Simulation summary

SnIr2Sb [P-6m2] by r²SCAN+rVV10 => volumetric mass density 13.48 g/cc, decomposition energy (negative if stable) 28 meV atom⁻¹, energy of cohesion 5.62 eV per atom, DOS at the Fermi level 0.40 per eV per atom